Computed values

CdI₃ (space group C2) was studied in HSE06, where its computed smallest valence-to-conduction band gap at the same k-point equals 2.911 eV and its hole effective mass (harmonic mean over directions) equals 1.245 m₀.
Within PBEsol, MnFeCo₂Ni (space group Fmm2) is found to have a formation energy of 0.10 eV atom⁻¹.
PdPt4 (space group C2/m) was studied in PBEsol, where its mean atomic volume equals 14.9 Å^3/atom.
TiMo₂S₈ (space group P3̄m1) (pressurized to 2 GPa) was studied in GFN1-xTB (tight binding), where its mean atomic volume equals 21.1 Å^3/atom.
BeCdZnSe₃ (space group Imm2) ([010] axis strained by -3.6%, remaining dimensions unchanged) was studied in PBEsol, where its computed smallest valence-to-conduction band gap at the same k-point equals 1.317 eV.
Within rVV10, C4H9NO4Se (space group Pc) (-0.8% biaxial strain in the (001) plane) is found to have a hole effective mass (harmonic mean over directions) of 2.173 m₀, a total energy per atom referenced to zero strain of 0.089 meV per atom and a mean biaxial stress (tension positive) of -0.166 GPa.
MnTiCl₆ (space group R3̄) was studied in SevenNet-l3i5 (machine-learned potential), where its mean atomic volume equals 23.7 Å^3/atom.
Within revTPSS, Fe₇Al (space group Fm3̄m) (keeping the Ni₇Al lattice) is found to have a net magnetization of 1.89 μ_B/atom.
keatite (silica) (space group P4₃2₁2) was studied in PBEsol, where its average electron effective mass equals 0.54 m₀. In the lab, SiO2 (amorphous) shows an electron mass of 0.5 m_e (film, tunnelling effective mass, thermally grown thin oxide, Fowler-Nordheim tunnelling).
Within PBEsol, Mo₄Rh₈Co₃Ni (space group Cm) (-1% (010) biaxial strain) is found to have a mean atomic volume of 12.9 Å^3/atom.
epsilon1-Cu3Ge (space group Pmmn) (+1% biaxial strain in the (001) plane) was studied in r2SCAN, where its maximum first-shell Cu–neighbour separation r_max equals 2.657 Å and its out-of-plane strain ε_⊥ for the (001) orientation equals -1.101 %.
Mg₄Co₂NiZn (space group R3̄m) was studied in PBEsol, where its formation energy equals 0.10 eV atom⁻¹.